With LDA, we obtain for a perovskite cell of 4 SrTiO3 units with 3 of its strontium atoms replaced by barium (lowest arrangement found, (001) film clamped to the lattice of SrVO3, space group P4mm, pseudocubic axes a ≤ b, single domain at 0 K and fixed strain) (remark: the same calculation in r2SCAN+rVV10 missed its lab check; functionals give different forms of the perovskite cell; for one orientation of the dopants; the cell is polar, so this may be a frozen ferroelectric's response; omits the quantum motion that keeps real SrTiO3 non-polar) a secant permittivity along the film normal between ±1 MV/cm of 20.7, an out-of-plane ΔP at 1 MV/cm (stiffer polarity) of 1.72 μC/cm2 and an out-of-plane Wst at 1 MV/cm (stiffer field polarity) of 0.85 J/cm³. With r2SCAN, we obtain for a N-on-Ga antisite defect in wurtzite GaN (charge +2, Cs symmetry, local vibrational mode: the 7th highest of 7, mostly of atoms other than the defect's N, in a phonon gap) (remark: its lab check passed, but had no case like this) an ω_harm of 417 1/cm and a harmonic LVM frequency (defect nitrogen as ¹⁵N instead of ¹⁴N) of 416 1/cm. With LAK on r2SCAN geometries, we obtain for a Zn atom (bonded to 3 O at 1.86 to 1.89 Å) in amorphous In-Ga-Zn-O (In:Ga:Zn = 2:1:2) (quenched sample no. 1, free of defects) (remark: such values missed their lab check; a learned potential made the glass) a ⁶⁷Zn NQCC (C_Q) of 56.9 MHz. Calculations on an O atom (bonded to 2 In, 1 Ga and 1 Zn; to 2 In and 1 Ga without the defect; 3.04 Å from the defect) at an O vacancy holding two H (charge 0; as two H on metals; the missing O was bonded to 2 In, 1 Ga and 1 Zn; nearest metals Zn at 1.9 Å, Ga at 2.1 Å, In at 2.5 Å, In at 3.1 Å and In at 3.6 Å) in amorphous In-Ga-Zn-O (In:Ga:Zn = 3:2:1) with r2SCAN (remark: such values missed their lab check; a learned potential made the glass) yield a nuclear quadrupole coupling constant C_Q of ¹⁷O of 3.66 MHz and an EFG asymmetry parameter η of 0.27. Calculations on the electron-induced heterolytic cleavage MoFCl5 → MoFCl4⁺ + Cl⁻ in the gas phase with PBE0-D3(BJ)//ωB97X-D3(BJ) (remark: not checked against measurements) yield a minimum energy thermochemically required for the reaction at 0 K of 7.11 eV. Calculations on Ag at the Σ7 (321)[-111] symmetric tilt grain boundary in fcc Cu (substituting on the most compressed Cu site, one solute atom per 0.96 nm²) with r2SCAN (remark: this method missed its lab check) yield a ΔE_seg (bulk Cu substitutional reference, negative = exothermic segregation) of 0.10 eV. Calculations on the reaction W(cyclo[CCHCHCHCH])(Cp)* → W(Cp)* + cyclo[CCHCHCHCH]* on W(110) with optB88-vdW//rev-vdW-DF2 (remark: this method puts whole depositions too far uphill) yield a ΔE of reaction with adsorbates at infinite separation of 0.55 eV. Calculations on Al(CH3CH(CH2)CH3)F2 adsorbed on Al-terminated Al3Ta(110) with optB88-vdW//rev-vdW-DF2 (remark: the same calculation in rev-vdW-DF2 missed its lab check) yield an energy of adsorption (negative = exothermic) of -2.31 eV and a formation energy (reference phases: Al(s), CH4(g), HF(g), H2(g)) of -2.72 eV. Calculations on a H atom occupying a N lattice site in β-Si3N4 (N 2c site on the threefold axis, +2 charge state, free-carrier scattering neglected, defect concentration 1 × 10²⁰ cm⁻³, directionally averaged) with r2SCAN + T-matrix and Boltzmann transport (remark: this method missed its lab check on dopants that give free carriers; this method makes the pure crystal's conductivity far too high; rough, as a distortion around the defect is nearly unstable) yield a κ_lat at 300 K with the defects modeled as pure mass disorder of 192 W/mK. Calculations on a Cr atom occupying a Hf lattice site in m-HfO2 (spin magnetic moments of 3 and 4 μB in charge states -1 and -2, respectively) with DD-r2SCAN (remark: such values missed their lab check) yield a vertical emission energy for radiative capture of an electron by the defect in charge state -1 of 0.14 eV and a vertical optical transition energy for electron ionization at q = -2 of 3.72 eV. With RPBE + transition-state theory with r2SCAN vibrations, we obtain for a Si vacancy in W5Si3 (space group I4/mcm, no. 140) (remark: the same calculation in r2SCAN missed its lab check on diffusion in compounds) a log10 of the defect diffusion coefficient along the c axis in cm²/s at 300 °C of -11.4. Calculations on substitutional Ga in c-Si (defects of charge -1 at 1 × 10²⁰ cm⁻³, no scattering by free electrons or holes) with HSE06 (partly with r2SCAN force constants) + T-matrix and Boltzmann transport (remark: the same calculation in r2SCAN missed its lab check on dopants that give free carriers) yield an average phonon-defect relaxation rate 1/τ at 1 THz, force-constant change only of 0.0081 ns⁻¹, an average phonon-defect relaxation rate 1/τ at 1.5 THz, force-constant change only of 0.042 ns⁻¹, an average phonon-defect relaxation rate 1/τ at 2 THz, force-constant change only of 0.14 ns⁻¹, an average phonon-defect relaxation rate 1/τ at 3 THz, force-constant change only of 1.6 ns⁻¹, an average phonon-defect relaxation rate 1/τ at 4 THz, force-constant change only of 24 ns⁻¹ and an average phonon-defect relaxation rate 1/τ at 6 THz, force-constant change only of 24 ns⁻¹. Calculations on an intermediate of the gas-phase ligand exchange AlH(CH3)2 + Al(C2H5)3 → Al(C2H5)(CH3)2 + AlH(C2H5)2 (singlet, with both the old and the new bonds) with ωB97M-V//ωB97X-D3(BJ) (remark: not checked against measurements) yield an enthalpy minus the summed enthalpies of the isolated reactants, all at 298 K of -115.7 kJ mol⁻¹. Calculations on gaseous OsOF2⁻ (doublet, anion of: difluorooxoosmium) with PBE0-D3(BJ)//ωB97X-D3(BJ) yield an E_elec(S = 3/2) − E_elec(S = 1/2) of 0.29 eV. With r2SCAN, we obtain for a Ga atom (bonded to 4 O; 3.34 Å from the defect) at interstitial H (charge +1; as a hydroxyl; nearest metals In at 2.6 Å, Zn at 2.7 Å, Zn at 2.7 Å, Zn at 2.7 Å and Ga at 3.3 Å) in low-density a-InGaZnO4 model with ρ = 5.24 g·cm⁻³ (remark: such values missed their lab check; a learned potential made the glass) a ⁷¹Ga QCC (C_Q) of 13.7 MHz and an EFG asymmetry parameter η of 0.85. With r2SCAN+rVV10, we obtain for pseudomorphic niobium on tungsten (110) (1 ML coverage) a work function, φ of 4.71 eV, a min. distance, first deposited layer to substrate tungsten atoms of 2.76 Å, a Bader charge q per atom, first atomic layer of 0.17 e, a magnitude of the Hirshfeld spin population N↑ − N↓ per atom in the top layer of 0.00 μ_B and a d-band center of the top layer relative to the Fermi level of 0.80 eV. With r2SCAN+rVV10//rev-vdW-DF2, we obtain for CCHCHCHC(ads) → CCHCHCC(ads) + H(ads) on the Rh(211) surface (remark: the same calculation in rev-vdW-DF2 missed its lab check; the slab's lower magnetic state isn't used) an activation barrier relative to the adsorbed reactant of 0.99 eV. With r2SCAN+rVV10, we obtain for antipolar orthorhombic (Pbca) ZrO2 doped with 3.12 cat.% Ca, charge-compensated by oxygen vacancies on 1.56% of the O sites (εxx = εyy = 0% referred to the polar phase's (111) plane, this phase's own lowest-energy orientation, one SQS realization, Zr31CaO63) an average Bader charge of Ca of 1.58 e, an average Bader charge of Zr of 2.69 e and an average Bader charge of O of -1.35 e. Calculations on CCHC(CC)CHCHCC adsorbed on Ru(0001) with rev-vdW-DF2 (remark: this method missed its lab check) yield a formation energy with CH4(g) and H2(g) as reference states of 9.86 eV. With harmonic transition-state theory on rev-vdW-DF2, we obtain for the formation of MoI* and HI* from MoI2* and H* on Si-terminated MoSi2(10-11) (hexagonal phase) (remark: this method missed its lab check on barriers; the saddle is only one stage's, and another may be higher; DFT didn't follow the whole path) a log10 of the forward reaction rate per site in s⁻¹ at unit coverages and 200 °C of -3.1, a log10 of the forward reaction rate per site in s⁻¹ at unit coverages and 300 °C of -0.3, a log10 of the forward reaction rate per site in s⁻¹ at unit coverages and 400 °C of 1.7 and a log10 of the reverse reaction rate per site in s⁻¹ at unit coverages and 300 °C of 11.3. Calculations on a pair made of a Zr atom occupying a Si lattice site and a native O interstitial in α-quartz SiO2 (charge +2, spin 1, about C1 symmetry, nucleus: Zr with 5 O at 1.89 to 2.36 Å, part of the defect, 3.45 Å from the atom with the most spin) with HSE06 yield a spin density integrated over the atom's Voronoi cell of -0.001 electrons and a d contribution to the site's PAW-sphere spin magnetisation of -0.001 electrons. With r2SCAN+rVV10, we obtain for P42/nmc ZrO2 containing 1.56% uncompensated V_O per O site (lattice-matched to the (001) plane of the polar phase at -2% biaxial strain, in its own lowest-energy orientation, Zr32O63 supercell) an average Bader charge of Zr of 2.66 e and an average Bader charge of O of -1.35 e. With r2SCAN, we obtain for a Cl atom occupying an O lattice site in cubic Y2O3 (space group Ia-3, no. 206) (in the q = +1 charge state) a Bader charge of one Y atom 2.5 Å from the defect center of 2.14 e, an avg. Bader charge (2 Y sites, 2.6 Å from defect center) of 2.17 e, a Bader charge of one Y atom 2.8 Å from the defect center of 2.19 e, an avg. Bader charge (2 O sites, 2.9 Å from defect center) of -1.46 e, an avg. Bader charge (2 O sites, 3.1 Å from defect center) of -1.47 e and an avg. Bader charge (2 O sites, 3.2 Å from defect center) of -1.46 e. With optB88-vdW//rev-vdW-DF2, we obtain for the reaction AlClI3* → AlI3* + Cl* on Al/Ni-terminated NiAl(110) (remark: the same calculation in rev-vdW-DF2 missed its lab check; an adsorbate has partly split; no saddle was found on the path) a top of the proposed energy profile, referenced to the adsorbed reactant of 0.73 eV.